[r2SCAN meta-GGA] ordered Sr0.5Ca0.5O2 (10-1) surface [C2, monoclinic]: ionization energy = 4.73 eV
[HSE06 with spin-orbit coupling where it matters, at 300 K] ZnBeTe2 [I-42d]: HSE06 hole DOS mass = 0.66 m_e